Relaxed structures from a DFT study of Ga on Si's site next to S on Si's site in Si (Fd-3m)

They can include metastable forms and reference structures, such as a clean host or a free molecule. Learned potentials proposed many of the starting structures, and made any amorphous part.

A periodic cell (GaSSi510, charge +1), relaxed in r2SCAN:
512
Lattice="21.777 0 0 0 0 21.777 0 -21.777 0" pbc="T T T"
Si 2.721 -19.054 0
Si 8.167 -19.054 0.001
Si 13.611 -19.054 0
Si 19.055 -19.055 -0.001
Si 0 -16.333 -0.001
Si 5.444 -16.331 0.001
Si 10.889 -16.332 0
Si 16.333 -16.332 -0.001
Si 2.722 -13.608 0.002
Si 8.166 -13.61 0
Si 13.611 -13.61 0
Si 19.054 -13.611 -0.001
Si -0.001 -10.889 0.001
Si 5.444 -10.886 -0.002
Si 10.888 -10.888 0
Si 16.332 -10.888 0
Si 2.722 -8.17 0.004
Si 8.166 -8.166 -0.002
Si 13.61 -8.166 0
Si 19.054 -8.166 0.001
Si -0.001 -5.445 0.001
Si 5.444 -5.444 0.001
Si 10.888 -5.444 -0.002
Si 16.332 -5.444 0
Si 2.721 -2.722 0
Si 8.166 -2.722 0.001
Si 13.608 -2.722 -0.002
Si 19.053 -2.722 0.001
Si -0.001 0.001 0
Si 5.444 0.001 0
Si 10.893 0 0.003
Si 16.33 0 0.002
Si 1.36 -20.415 1.36
Si 6.806 -20.415 1.36
Si 12.251 -20.415 1.363
Si 17.693 -20.416 1.361
Si 4.082 -17.693 1.36
Si 9.527 -17.693 1.362
Si 14.972 -17.693 1.361
Si 20.415 -17.693 1.361
Si 1.36 -14.971 1.361
Si 6.805 -14.971 1.362
Si 12.249 -14.971 1.361
Si 17.693 -14.971 1.36
Si 4.083 -12.247 1.363
Si 9.527 -12.249 1.361
Si 14.971 -12.249 1.361
Si 20.415 -12.25 1.361
Si 1.36 -9.529 1.363
Si 6.805 -9.527 1.36
Si 12.25 -9.528 1.361
Si 17.693 -9.528 1.361
Si 4.083 -6.806 1.361
Si 9.527 -6.805 1.359
Si 14.971 -6.806 1.361
Si 20.415 -6.805 1.362
Si 1.36 -4.084 1.36
Si 6.806 -4.084 1.361
Si 12.249 -4.083 1.36
Si 17.693 -4.083 1.362
Si 4.083 -1.361 1.36
Si 9.528 -1.361 1.361
Si 14.969 -1.361 1.363
Si 20.415 -1.361 1.36
Si 0 -19.055 2.722
Si 5.445 -19.053 2.72
Si 10.889 -19.054 2.722
Si 16.332 -19.054 2.721
Si 2.722 -16.332 2.722
Si 8.167 -16.332 2.722
Si 13.611 -16.332 2.722
Si 19.054 -16.332 2.721
Si -0.001 -13.61 2.721
Si 5.444 -13.612 2.724
Si 10.889 -13.61 2.722
Si 16.332 -13.61 2.722
Si 2.722 -10.886 2.724
Si 8.166 -10.889 2.721
Si 13.611 -10.888 2.722
Si 19.054 -10.888 2.722
Si -0.001 -8.166 2.723
Si 5.444 -8.167 2.721
Si 10.889 -8.166 2.721
Si 16.332 -8.166 2.722
Si 2.721 -5.445 2.72
Si 8.167 -5.445 2.721
Si 13.611 -5.444 2.721
Si 19.054 -5.444 2.723
Si -0.001 -2.722 2.72
Si 5.444 -2.722 2.719
Si 10.889 -2.722 2.721
Si 16.334 -2.722 2.724
Si 2.722 0.001 2.719
Si 8.167 0.001 2.72
Si 13.609 0 2.724
Si 19.054 0 2.722
Si 4.082 -20.414 4.079
Si 9.527 -20.416 4.083
Si 14.969 -20.415 4.081
Si 20.414 -20.415 4.082
Si 1.36 -17.692 4.082
Si 6.804 -17.694 4.083
Si 12.249 -17.693 4.083
Si 17.692 -17.692 4.081
Si 4.082 -14.975 4.087
Si 9.527 -14.971 4.083
Si 14.971 -14.971 4.083
Si 20.414 -14.97 4.081
Si 6.805 -12.25 4.083
Si 1.36 -12.247 4.081
Si 12.25 -12.25 4.083
Si 17.693 -12.249 4.083
Si 4.084 -9.525 4.085
Si 9.528 -9.529 4.082
Si 14.972 -9.528 4.083
Si 20.415 -9.527 4.083
Si 1.361 -6.805 4.083
Si 6.807 -6.808 4.081
Si 12.251 -6.806 4.082
Si 17.693 -6.805 4.083
Si 4.084 -4.085 4.079
Si 9.53 -4.085 4.08
Si 14.972 -4.083 4.083
Si 20.416 -4.082 4.083
Si 1.359 -1.36 4.08
Si 6.807 -1.362 4.079
Si 12.247 -1.362 4.085
Si 17.698 -1.361 4.087
Si 2.722 -19.054 5.442
Si 8.167 -19.053 5.443
Si 13.61 -19.054 5.444
Si 19.052 -19.053 5.441
Si -0.002 -16.33 5.442
Si 10.889 -16.332 5.444
Si 16.332 -16.332 5.444
Si 2.722 -13.607 5.44
Si 8.166 -13.612 5.444
Si 13.61 -13.61 5.444
Si 19.054 -13.609 5.444
Si -0.001 -10.888 5.444
Si 5.444 -10.889 5.443
Si 10.889 -10.889 5.444
Si 16.333 -10.888 5.444
Si 2.721 -8.164 5.446
Si 8.167 -8.168 5.442
Si 13.612 -8.166 5.444
Si 19.054 -8.166 5.444
Si -0.002 -5.445 5.443
Si 5.444 -5.446 5.439
Si 10.89 -5.445 5.442
Si 16.334 -5.444 5.444
Si 2.721 -2.724 5.437
Si 8.169 -2.722 5.438
Si 13.611 -2.722 5.443
Si -0.001 0 5.442
Si 5.446 0.002 5.437
Si 10.886 0.001 5.446
Si 16.329 0 5.44
Si 5.445 -16.34 5.451
Si 19.062 -2.722 5.451
Si 1.353 -20.408 6.799
Si 6.804 -20.417 6.802
Si 12.249 -20.416 6.805
Si 17.686 -20.414 6.797
Si 4.079 -17.702 6.815
Si 9.527 -17.693 6.805
Si 14.97 -17.693 6.805
Si 20.412 -17.69 6.801
Si 1.359 -14.964 6.797
Si 6.804 -14.973 6.806
Si 12.249 -14.971 6.805
Si 17.693 -14.97 6.805
Si 9.527 -12.251 6.805
Si 4.083 -12.25 6.804
Si 14.971 -12.249 6.805
Si 20.415 -12.248 6.805
Si 1.361 -9.527 6.806
Si 6.807 -9.53 6.803
Si 12.251 -9.529 6.804
Si 17.693 -9.527 6.805
Si 4.088 -6.804 6.806
Si 9.531 -6.809 6.801
Si 14.973 -6.805 6.805
Si 20.415 -6.805 6.806
Si 1.362 -4.081 6.802
Si 6.814 -4.091 6.794
Si 12.252 -4.085 6.802
Si 17.695 -4.082 6.807
Si 4.083 -1.361 6.793
Si 9.526 -1.366 6.806
Si 14.972 -1.361 6.804
Si 20.425 -1.357 6.815
Si 5.448 -2.725 8.143
Si 2.721 0.001 8.148
Si 8.168 -21.768 8.164
Si 5.451 -19.068 8.18
Si 10.889 -19.053 8.165
Si 16.332 -19.054 8.165
Si 21.772 -19.05 8.163
Si 2.721 -16.32 8.156
Si 8.166 -16.334 8.166
Si 13.61 -16.332 8.166
Si 19.053 -16.331 8.166
Si -0.001 -13.609 8.165
Si 5.444 -13.609 8.166
Si 10.888 -13.612 8.166
Si 16.332 -13.61 8.166
Si 2.721 -10.89 8.165
Si 8.167 -10.889 8.165
Si 13.611 -10.889 8.166
Si 19.054 -10.887 8.166
Si -0.002 -8.167 8.165
Si 5.444 -8.171 8.164
Si 10.89 -8.168 8.165
Si 16.334 -8.166 8.166
Si 2.714 -5.446 8.165
Si 8.17 -5.448 8.162
Si 13.611 -5.445 8.165
Si 19.056 -5.444 8.167
Si 0.014 -2.729 8.18
Si 10.894 -2.722 8.163
Si 16.332 -2.722 8.166
Si 13.612 0.001 8.165
Si 19.042 0.001 8.156
Si 4.047 -20.419 9.538
Si 9.53 -20.417 9.529
Si 14.972 -20.415 9.527
Si 20.396 -20.412 9.509
Si 1.357 -17.674 9.509
Si 6.801 -17.692 9.531
Si 12.249 -17.694 9.528
Si 17.691 -17.692 9.526
Si 4.082 -14.969 9.526
Si 9.526 -14.973 9.528
Si 14.97 -14.971 9.527
Si 20.414 -14.969 9.526
Si 1.36 -12.25 9.527
Si 12.249 -12.25 9.527
Si 6.806 -12.249 9.526
Si 17.693 -12.248 9.527
Si 4.084 -9.531 9.526
Si 9.53 -9.53 9.525
Si 14.972 -9.527 9.527
Si 20.416 -9.527 9.528
Si 1.362 -6.808 9.529
Si 6.813 -6.816 9.519
Si 12.252 -6.808 9.525
Si 17.695 -6.804 9.528
Si 4.113 -4.096 9.514
Si 9.538 -4.091 9.519
Si 14.971 -4.084 9.526
Si 20.414 -4.079 9.532
Si 6.819 -1.39 9.513
Si 12.253 -1.362 9.526
Si 17.691 -1.36 9.526
Si 1.365 -1.325 9.539
Si 5.479 -21.772 10.854
Si 21.747 -21.759 10.879
Si 8.153 -19.068 10.881
Si 13.612 -19.053 10.888
Si 19.051 -19.052 10.888
Si 2.705 -19.025 10.879
Si 5.442 -16.329 10.891
Si 10.881 -16.34 10.887
Si 16.331 -16.331 10.888
Si 21.774 -16.329 10.888
Si 2.721 -13.61 10.888
Si 8.166 -13.609 10.888
Si 13.608 -13.612 10.888
Si 19.053 -13.609 10.888
Si -0.001 -10.89 10.888
Si 5.444 -10.891 10.888
Si 10.889 -10.889 10.888
Si 16.334 -10.886 10.888
Si 2.721 -8.173 10.887
Si 8.169 -8.171 10.888
Si 13.611 -8.167 10.888
Si 19.062 -8.159 10.888
Si 5.447 -5.467 10.885
Si 0.013 -5.43 10.881
Si 10.894 -5.446 10.888
Si 16.332 -5.444 10.888
Si 2.718 -2.756 10.855
Si 8.189 -2.725 10.885
Si 13.613 -2.722 10.888
Si 19.051 -2.719 10.891
Si 10.896 0.002 10.886
Si 16.332 0.001 10.888
Si 1.334 -20.389 12.191
Si 17.692 -20.415 12.249
Si 14.972 -17.693 12.25
Si 1.36 -14.971 12.249
Si 6.806 -14.969 12.25
Si 12.245 -14.976 12.25
Si 17.69 -14.968 12.249
Si 4.083 -12.251 12.25
Si 9.528 -12.25 12.249
Si 14.969 -12.247 12.249
Si 20.415 -12.25 12.25
Si 6.806 -9.531 12.248
Si 12.247 -9.525 12.249
Si 17.697 -9.523 12.25
Si 4.083 -6.818 12.25
Si 9.526 -6.804 12.245
Si 14.971 -6.806 12.249
Si 6.818 -4.096 12.219
Si 12.253 -4.084 12.248
S 4.143 -1.421 12.189
Si 9.54 -1.361 12.249
Si 14.972 -1.361 12.249
Si 6.794 -20.419 12.285
Si 12.253 -20.414 12.25
Si 4.081 -17.689 12.251
Si 9.517 -17.702 12.253
Si 20.409 -17.688 12.25
Si 1.359 -9.531 12.251
Si 20.424 -6.795 12.254
Si 1.364 -4.072 12.286
Si 17.691 -4.084 12.25
Si 20.411 -1.359 12.251
Si 19.052 -21.774 13.613
Si 10.891 -19.054 13.61
Si 16.333 -19.054 13.611
Si 21.774 -19.052 13.601
Si 5.453 -19.025 13.628
Si 2.719 -16.33 13.613
Si 8.176 -16.32 13.611
Si 13.611 -16.332 13.61
Si 19.05 -16.328 13.61
Si -0.001 -13.611 13.611
Si 5.444 -13.61 13.611
Si 10.892 -13.607 13.61
Si 16.33 -13.608 13.61
Si 2.721 -10.891 13.611
Si 8.167 -10.89 13.611
Si 13.608 -10.886 13.61
Si 19.054 -10.889 13.61
Si -0.001 -8.169 13.61
Si 5.446 -8.173 13.612
Si 10.886 -8.164 13.611
Si 16.329 -8.17 13.61
Si 2.72 -5.463 13.612
Si 19.042 -5.454 13.612
Si 8.168 -5.446 13.619
Si 13.612 -5.445 13.611
Si 5.477 -2.756 13.614
Si 10.895 -2.724 13.611
Si 16.332 -2.722 13.611
Si 21.746 -2.731 13.628
Si 8.184 0.001 13.611
Si 13.613 0.001 13.611
Ga 2.622 -21.677 13.71
Si 4.141 -20.389 14.998
Si 9.533 -20.408 14.979
Si 14.972 -20.415 14.972
Si 20.422 -20.418 14.969
Si 1.363 -17.7 14.969
Si 6.824 -17.674 14.975
Si 12.25 -17.692 14.973
Si 17.695 -17.694 14.972
Si 4.083 -14.971 14.973
Si 9.535 -14.964 14.973
Si 14.971 -14.971 14.972
Si 20.416 -14.973 14.972
Si 1.36 -12.251 14.972
Si 6.805 -12.25 14.972
Si 12.251 -12.247 14.972
Si 17.693 -12.25 14.972
Si 4.082 -9.531 14.973
Si 9.527 -9.527 14.971
Si 14.969 -9.529 14.972
Si 20.413 -9.528 14.973
Si 1.353 -6.812 14.98
Si 6.803 -6.808 14.97
Si 12.249 -6.805 14.971
Si 17.686 -6.814 14.973
Si 4.046 -4.072 14.968
Si 9.53 -4.081 14.97
Si 14.972 -4.084 14.972
Si 20.395 -4.102 14.976
Si 1.334 -1.42 14.999
Si 12.253 -1.36 14.973
Si 17.692 -1.361 14.973
Si 6.794 -1.325 14.967
Si 2.731 -19.052 16.336
Si 13.61 -19.055 16.332
Si 19.058 -19.057 16.33
Si 8.169 -19.049 16.338
Si 0.002 -16.336 16.33
Si 5.444 -16.329 16.335
Si 10.891 -16.33 16.334
Si 16.333 -16.333 16.332
Si 2.721 -13.611 16.334
Si 8.167 -13.609 16.333
Si 13.611 -13.61 16.333
Si 19.055 -13.611 16.332
Si 0 -10.888 16.333
Si 5.444 -10.89 16.334
Si 10.888 -10.888 16.333
Si 16.332 -10.889 16.333
Si 2.722 -8.169 16.333
Si 8.167 -8.167 16.334
Si 13.61 -8.166 16.333
Si 19.052 -8.169 16.334
Si 5.451 -5.43 16.319
Si 10.889 -5.445 16.334
Si 16.331 -5.445 16.333
Si 21.771 -5.447 16.338
Si 8.152 -2.729 16.319
Si 13.612 -2.722 16.333
Si 19.051 -2.722 16.336
Si 10.891 0 16.333
Si 16.333 0.001 16.333
Si 21.774 -0.009 16.335
Si 5.453 -21.759 16.363
Si 2.704 -2.731 16.363
Si 1.363 -20.418 17.687
Si 6.824 -20.412 17.713
Si 12.25 -20.415 17.695
Si 17.695 -20.415 17.693
Si 4.082 -17.688 17.7
Si 9.531 -17.69 17.697
Si 14.971 -17.693 17.694
Si 20.417 -17.695 17.692
Si 1.36 -14.973 17.693
Si 6.806 -14.969 17.695
Si 12.251 -14.97 17.695
Si 17.694 -14.972 17.694
Si 4.082 -12.25 17.695
Si 9.527 -12.248 17.694
Si 14.971 -12.25 17.695
Si 20.415 -12.249 17.694
Si 1.359 -9.528 17.696
Si 6.804 -9.527 17.693
Si 12.249 -9.527 17.694
Si 17.692 -9.529 17.695
Si 4.078 -6.795 17.685
Si 9.527 -6.805 17.694
Si 14.97 -6.805 17.694
Si 20.412 -6.81 17.697
Si 1.357 -4.102 17.714
Si 6.801 -4.079 17.695
Si 12.249 -4.082 17.693
Si 17.691 -4.084 17.696
Si 4.081 -1.359 17.699
Si 9.517 -1.357 17.684
Si 14.972 -1.361 17.695
Si 20.409 -1.36 17.7
Si 5.445 -8.159 19.047
Si 10.881 -2.722 19.047
Si 2.719 -21.774 19.057
Si 0.002 -19.057 19.051
Si 5.444 -19.052 19.058
Si 10.891 -19.053 19.057
Si 16.333 -19.055 19.054
Si 2.722 -16.328 19.059
Si 8.167 -16.331 19.056
Si 13.611 -16.332 19.055
Si 19.056 -16.333 19.054
Si 0 -13.611 19.054
Si 5.444 -13.609 19.056
Si 10.888 -13.609 19.055
Si 16.333 -13.611 19.055
Si 2.722 -10.889 19.055
Si 8.166 -10.887 19.055
Si 13.61 -10.888 19.055
Si 19.054 -10.889 19.056
Si -0.002 -8.169 19.057
Si 10.888 -8.166 19.055
Si 16.332 -8.166 19.055
Si 2.721 -5.454 19.067
Si 8.166 -5.444 19.053
Si 13.609 -5.444 19.055
Si 19.053 -5.444 19.056
Si 5.441 -2.719 19.058
Si 16.331 -2.722 19.056
Si 21.774 -2.722 19.058
Si 8.176 0.001 19.067
Si 13.611 0 19.055
Si 19.05 0 19.059
Si 4.083 -20.415 20.417
Si 9.535 -20.414 20.423
Si 14.971 -20.416 20.416
Si 20.416 -20.415 20.415
Si 1.36 -17.694 20.414
Si 6.806 -17.692 20.418
Si 12.251 -17.692 20.417
Si 17.694 -17.694 20.415
Si 4.083 -14.968 20.419
Si 9.528 -14.97 20.417
Si 14.972 -14.971 20.416
Si 20.416 -14.972 20.415
Si 17.693 -12.25 20.416
Si 1.36 -12.25 20.416
Si 6.805 -12.248 20.416
Si 12.249 -12.249 20.416
Si 4.082 -9.523 20.412
Si 9.527 -9.527 20.416
Si 14.971 -9.528 20.416
Si 20.414 -9.529 20.418
Si 1.359 -6.814 20.423
Si 6.804 -6.804 20.414
Si 12.249 -6.805 20.416
Si 17.692 -6.806 20.417
Si 4.082 -4.084 20.418
Si 9.526 -4.082 20.414
Si 14.97 -4.083 20.416
Si 20.414 -4.084 20.418
Si 1.36 -1.361 20.417
Si 6.806 -1.36 20.418
Si 12.245 -1.361 20.412
Si 17.69 -1.361 20.419
